Computed values

At the r²SCAN level, HgPbS2 [Cm] shows a volume of 29.0 Å³ per atom. According to r²SCAN+SOC, Li2TlCl3 [Immm] has a volume of 22.4 Å³ per atom. At the r²SCAN level, Sn2C3Si3 [R3m] shows a volume of 16.9 Å³ per atom. According to AM05, ZrPdGe [P-62m] has an E_f of -0.95 eV per atom. According to r²SCAN+rVV10, ZrNiZnAl [P-6m2] has a volume of 15.3 Å³ per atom. According to MACE-MPA-0 (machine-learned potential), Ru4NiAu [P4/mmm] has a shear modulus (VRH average) of 92.96 GPa, a Hill Young's modulus EH of 240.1 GPa, an elastic stiffness c11 of 365.6 GPa, an elastic stiffness c12 of 88.48 GPa, an elastic stiffness c13 of 143.2 GPa and an elastic stiffness c33 of 255.0 GPa. According to PET-OMat-S (machine-learned potential), Ti6HfNb2In3 [Cmmm] (+1.2% biaxial strain parallel to (001)) has a minimum optical phonon frequency ω_min at the Γ point (imaginary modes negative) of 43.19 cm⁻¹. At the r²SCAN level, Y3Au2CuAl3 [P-62m] shows a volume of 20.2 Å³ per atom. According to PBEsol, InGa2Al3N6 [P3m1] (remark: without LO-TO splitting) has a highest-frequency Γ mode without LO–TO splitting of 812 cm⁻¹. At the PBEsol level, RbNa2As [Fm-3m] shows a hole effective mass (harmonic mean over directions) of 0.159 mₑ, a shear modulus (VRH average) of 10.92 GPa, a Hill Young's modulus EH of 28.03 GPa, an elastic stiffness c11 of 39.10 GPa and an elastic stiffness c12 of 12.77 GPa. At the PBEsol level, NiCuP2 [P-3m1] (remark: without LO-TO splitting) shows a highest-frequency Γ mode without LO–TO splitting of 318 cm⁻¹. At the PBEsol level, AlFeB2O6 [R-3] (remark: not the ground state) shows a minimum optical phonon frequency ω_min at the Γ point (imaginary modes negative) of 221.5 cm⁻¹.